Relaxed structures from a DFT study of the aqueous cleavage of the Si-O bond of Si(OSiH3)(OH)F-OSiH3 (a cluster model of SiO2) by HF with H3PO4; 3 further explicit waters, its parts already together

They can include metastable forms and fragments. Learned potentials proposed many of the starting structures.

The reactants' complex (2 F, 17 H, 10 O, 1 P and 3 Si atoms, singlet), relaxed in B3LYP-D4 in a continuum of water:
33
pbc="F F F"
O 1.476 -0.136 -1.411
Si 2.441 -0.015 -0.117
F 3.957 -0.186 -0.629
O 2.356 1.462 0.511
Si 1.944 2.551 1.679
O 2.168 -1.177 0.954
Si 1.808 -1.852 2.415
F -0.114 -2.093 -1.47
O -0.876 0.796 0.978
P -1.854 -0.437 1.014
O -1.066 -1.741 0.737
O -2.194 -0.626 2.545
O -3.055 -0.225 0.15
O -0.461 1.779 -1.452
O -1.827 -1.525 -3.339
O -2.648 0.595 -2.243
H 0.867 -0.942 -1.483
H 0.822 3.382 1.192
H 1.559 1.835 2.916
H 3.125 3.406 1.939
H 1.27 -3.209 2.184
H 3.06 -1.942 3.205
H 0.83 -1.013 3.137
H -1.354 -1.38 -4.173
H -0.782 1.256 0.091
H -0.676 -1.895 -0.228
H -2.736 0.081 2.936
H -0.18 2.695 -1.607
H 0.325 1.2 -1.61
H -1.136 -1.804 -2.676
H -2.33 -0.256 -2.76
H -2.897 0.267 -1.304
H -1.82 1.148 -2.08

The products' complex (2 F, 17 H, 10 O, 1 P and 3 Si atoms, singlet), relaxed in B3LYP-D4 in a continuum of water:
33
pbc="F F F"
O -2.421 0.781 -1.734
Si -1.485 0.274 -2.93
F -2.009 0.906 -4.304
O 0.07 0.607 -2.809
Si 1.456 0.829 -1.927
O 1.923 0.66 2.372
Si 2.717 1.991 1.787
F -1.714 -1.294 -3.153
O -0.186 -1.438 -0.534
P -0.632 -1.536 0.989
O -2.061 -2.145 1.045
O -0.49 -0.166 1.565
O 0.22 -2.631 1.693
O -1.573 1.993 0.351
O 2.615 -1.972 2.274
O -3.925 -0.971 -0.229
H -2.058 1.312 -0.935
H 1.1 1.26 -0.565
H 2.242 -0.421 -1.911
H 2.224 1.896 -2.607
H 1.758 3.076 1.469
H 3.654 2.427 2.849
H 3.497 1.658 0.568
H -2.812 -1.664 0.52
H -0.192 -2.278 -1.025
H -0.859 2.625 0.17
H 1.015 0.424 2.037
H -1.143 1.245 0.837
H 3.228 -2.137 1.54
H 1.201 -2.385 1.906
H 2.529 -0.988 2.33
H -4.409 -1.596 -0.792
H -3.482 -0.345 -0.849

The reactants' complex (2 F, 17 H, 10 O, 1 P and 3 Si atoms, singlet), relaxed in B3LYP-D4 in a continuum of water:
33
pbc="F F F"
O 1.38 0.278 -1.523
Si 2.225 0.076 -0.157
F 3.768 0.361 -0.528
O 1.825 1.182 0.927
Si 1.458 1.959 2.329
O 2.138 -1.433 0.378
Si 2.137 -2.638 1.504
F -0.931 -2.762 -0.111
O -1.499 1.837 0.667
P -2.094 0.407 0.864
O -1.056 -0.654 1.033
O -2.923 0.498 2.203
O -3.123 0.112 -0.266
O -0.452 2.268 -1.648
O -0.212 -1.606 -2.453
O -2.202 0.307 -2.608
H 0.828 -0.472 -1.896
H 0.915 3.294 2.001
H 0.473 1.173 3.103
H 2.702 2.111 3.122
H 3.455 -2.66 2.183
H 1.07 -2.394 2.499
H 1.912 -3.921 0.805
H 0.104 -2.196 -3.155
H -1.075 2.048 -0.239
H -1.007 -1.874 0.382
H -3.6 1.198 2.237
H 0.329 1.662 -1.665
H -0.127 3.156 -1.863
H -0.455 -2.18 -1.693
H -1.539 -0.42 -2.682
H -2.767 0.17 -1.25
H -1.656 1.116 -2.501

An intermediate (2 F, 17 H, 10 O, 1 P and 3 Si atoms, singlet), relaxed in B3LYP-D4 in a continuum of water:
33
pbc="F F F"
O 0.791 1.24 -0.091
Si 1.215 -0.098 0.825
F 2.518 -0.429 -0.2
O 2.19 0.072 2.145
Si 2.002 0.474 3.732
O 0.554 -1.604 0.519
Si -0.495 -2.584 1.348
F -0.211 0.277 1.84
O -1.451 2.327 -0.503
P -2.558 1.228 -0.463
O -2.653 0.705 1.021
O -3.928 1.958 -0.718
O -2.385 0.146 -1.47
O 1.504 1.557 -2.72
O 0.841 -2.304 -2.13
O -0.378 -0.264 -3.014
H 1.26 1.34 -0.949
H 3.353 0.457 4.341
H 1.425 1.833 3.876
H 1.141 -0.504 4.439
H -1.895 -2.129 1.198
H -0.358 -3.934 0.752
H -0.132 -2.634 2.783
H 0.83 -2.144 -1.156
H -0.51 1.945 -0.305
H -1.764 0.506 1.426
H -4.162 2.662 -0.086
H 2.348 1.296 -3.123
H 1.321 2.451 -3.052
H 0.356 -3.134 -2.265
H 0.091 -1.128 -2.677
H -1.162 -0.063 -2.389
H 0.301 0.477 -2.938

An intermediate (2 F, 17 H, 10 O, 1 P and 3 Si atoms, singlet), relaxed in B3LYP-D4 in a continuum of water:
33
pbc="F F F"
O 1.192 0.91 -0.465
Si 1.942 -0.233 0.521
F 3.351 -0.14 -0.405
O 2.727 0.24 1.895
Si 2.31 0.472 3.472
O 1.766 -1.845 0.206
Si 0.762 -3.078 0.625
F 0.4 -0.256 1.456
O -1.168 1.532 -0.755
P -2.207 0.404 -0.63
O -2.069 -0.272 0.774
O -3.639 0.953 -0.734
O -2.074 -0.629 -1.761
O 1.832 1.026 -3.085
O -4.581 2.38 1.131
O 0.092 -1.11 -2.895
H 1.603 1.045 -1.354
H 3.555 0.833 4.192
H 1.335 1.58 3.619
H 1.75 -0.763 4.072
H 0.703 -3.244 2.098
H -0.607 -2.859 0.103
H 1.315 -4.314 0.022
H -4.843 1.836 1.892
H -0.135 1.268 -0.596
H -1.127 -0.316 1.114
H -4.001 1.534 0.047
H 2.717 0.826 -3.429
H 1.534 1.808 -3.577
H -3.917 2.997 1.481
H -0.08 -1.454 -3.786
H -1.138 -0.796 -2.231
H 0.698 -0.338 -3.017

An intermediate (2 F, 17 H, 10 O, 1 P and 3 Si atoms, singlet), relaxed in B3LYP-D4 in a continuum of water:
33
pbc="F F F"
O -0.787 0.453 0.51
Si 0.415 1.226 -0.32
F 1.898 0.518 -0.358
O 0.131 2.522 -1.291
Si 0.104 4.171 -1.187
O -0.005 0.174 -1.786
Si -0.64 0.708 -3.256
F 0.885 2.16 1.001
O -2.005 -1.777 -0.088
P -0.844 -2.828 -0.347
O 0.165 -2.214 -1.302
O -0.286 -3.375 0.937
O -1.6 -4.049 -1.038
O -0.788 0.198 3.216
O 2.906 -0.924 1.819
O 0.723 -1.927 2.724
H -0.796 0.543 1.492
H -0.345 4.672 -2.505
H 1.458 4.692 -0.888
H -0.844 4.607 -0.135
H 0.351 1.526 -3.982
H -0.913 -0.54 -4.003
H -1.897 1.451 -3.034
H 0.076 -0.902 -1.61
H -1.632 -0.867 0.133
H -0.36 0.845 3.801
H 1.602 -1.544 2.358
H -1.655 0.02 3.615
H 3.532 -1.607 1.53
H -1.943 -3.857 -1.928
H 2.683 -0.419 1.014
H 0.124 -1.148 2.936
H 0.284 -2.507 1.973

An intermediate (2 F, 17 H, 10 O, 1 P and 3 Si atoms, singlet), relaxed in B3LYP-D4 in a continuum of water:
33
pbc="F F F"
O 0.027 0.894 0.918
Si 1.387 1.099 -0.001
F 2.174 2.04 1.147
O 1.475 2.23 -1.188
Si 1.997 3.787 -1.38
O 0.557 0.017 -1.307
Si 0.008 0.519 -2.828
F 2.537 -0.049 0.079
O -1.916 -0.791 0.662
P -1.32 -2.237 0.496
O -0.109 -2.212 -0.393
O -1.045 -2.844 1.907
O -2.485 -3.13 -0.024
O 0.08 1.099 3.599
O -2.984 -2.877 -2.548
O 0.684 -1.612 3.347
H 0.088 1.122 1.88
H 1.294 4.688 -0.437
H 1.679 4.172 -2.773
H 3.459 3.873 -1.157
H -0.909 1.666 -2.684
H 1.152 0.837 -3.703
H -0.725 -0.658 -3.347
H 0.296 -0.94 -0.976
H -1.2 -0.075 0.747
H 0.735 1.651 4.056
H -0.35 -2.342 2.476
H -0.769 1.302 4.024
H -2.778 -3.692 -3.033
H -2.686 -3.039 -1.021
H -2.384 -2.209 -2.92
H 1.554 -1.636 2.919
H 0.479 -0.655 3.463
